Simulation summary

orthorhombic In3WO7 [Cmcm, No. 63] was studied in HSE (remark: the magnetic order is undecided), where its net magnetic moment μ equals 0.0 μB/atom.